Within r²SCAN + spin-orbit coupling, apatite-type NaSr₃Y(PO₄)₃F (P3̄) is found to have a SOC-induced valence-band spin splitting of 0.00 meV, a valence-band linear Rashba/Dresselhaus spin-splitting coefficient of 0.00 eV Å, a conduction-band spin splitting Δc of 0.00 meV and a k-linear conduction-band spin-splitting coefficient of 0.00 eV Å.

monoclinic C₈H₁₂BGaIN₄S₂ (C2/m) was studied in r²SCAN + spin-orbit coupling, where its SOC-induced valence-band spin splitting equals 0.00 meV, its valence-band linear Rashba/Dresselhaus spin-splitting coefficient equals 0.00 eV Å, its conduction-band spin splitting Δc equals 0.00 meV and its k-linear conduction-band spin-splitting coefficient equals 0.00 eV Å.

Cs6OS2 (P21/c) was studied in r²SCAN + spin-orbit coupling, where its SOC-induced valence-band spin splitting equals 0.00 meV, its valence-band linear Rashba/Dresselhaus spin-splitting coefficient equals 0.00 eV Å, its conduction-band spin splitting Δc equals 0.00 meV and its k-linear conduction-band spin-splitting coefficient equals 0.00 eV Å.

monoclinic C₃H₃N₅O₄ (P2₁/c) was studied in r²SCAN + spin-orbit coupling, where its SOC-induced valence-band spin splitting equals 0.00 meV, its valence-band linear Rashba/Dresselhaus spin-splitting coefficient equals 0.00 eV Å, its conduction-band spin splitting Δc equals 0.00 meV and its k-linear conduction-band spin-splitting coefficient equals 0.00 eV Å.

monoclinic C₇H₇NO₅ (P2₁/c) was studied in r²SCAN + spin-orbit coupling, where its SOC-induced valence-band spin splitting equals 0.00 meV, its valence-band linear Rashba/Dresselhaus spin-splitting coefficient equals 0.00 eV Å, its conduction-band spin splitting Δc equals 0.00 meV and its k-linear conduction-band spin-splitting coefficient equals 0.00 eV Å.

Within r²SCAN + spin-orbit coupling, hexagonal CdO (P6₃/m) is found to have a SOC-induced valence-band spin splitting of 0.00 meV, a valence-band linear Rashba/Dresselhaus spin-splitting coefficient of 0.00 eV Å, a conduction-band spin splitting Δc of 0.00 meV and a k-linear conduction-band spin-splitting coefficient of 0.00 eV Å.

Within r²SCAN + spin-orbit coupling, TaCu3Po2Se2 (Cmm2) is found to have a SOC-induced valence-band spin splitting of 21 meV, a valence-band linear Rashba/Dresselhaus spin-splitting coefficient of 0.53 eV Å, a conduction-band spin splitting Δc of 31 meV and a k-linear conduction-band spin-splitting coefficient of 0.49 eV Å.

orthorhombic (HBr)₂(HI) (Cmc2₁) was studied in r²SCAN + spin-orbit coupling, where its SOC-induced valence-band spin splitting equals 12 meV, its valence-band linear Rashba/Dresselhaus spin-splitting coefficient equals 0.25 eV Å, its conduction-band spin splitting Δc equals 13 meV and its k-linear conduction-band spin-splitting coefficient equals 0.41 eV Å.

monoclinic K₄CdPd₃O₈ (C2/m) was studied in r²SCAN + spin-orbit coupling, where its SOC-induced valence-band spin splitting equals 0.00 meV, its valence-band linear Rashba/Dresselhaus spin-splitting coefficient equals 0.00 eV Å, its conduction-band spin splitting Δc equals 0.00 meV and its k-linear conduction-band spin-splitting coefficient equals 0.00 eV Å.

stillwellite-type SrBPO₅ was studied in r²SCAN + spin-orbit coupling, where its SOC-induced valence-band spin splitting equals 0.00 meV and its conduction-band spin splitting Δc equals 0.00 meV.

Within r²SCAN + spin-orbit coupling, orthorhombic C₂H₈AgAsF₆N₂ (Pnma) is found to have a SOC-induced valence-band spin splitting of 0.00 meV, a valence-band linear Rashba/Dresselhaus spin-splitting coefficient of 0.00 eV Å, a conduction-band spin splitting Δc of 0.00 meV and a k-linear conduction-band spin-splitting coefficient of 0.00 eV Å.

Within r²SCAN + spin-orbit coupling, monoclinic Tl₂AuBr₅ (C2/m) is found to have a SOC-induced valence-band spin splitting of 0.00 meV, a valence-band linear Rashba/Dresselhaus spin-splitting coefficient of 0.00 eV Å, a conduction-band spin splitting Δc of 0.00 meV and a k-linear conduction-band spin-splitting coefficient of 0.00 eV Å.